First-principles data

r2SCAN on r2SCAN+rVV10 geometries run on Ir(111)-(2×2) with 0.25 ML of O in fcc sites, intact adsorbed acetone, coverage 0.98 per nm² finished: work function Φ of the adsorbate/substrate system = 4.20 eV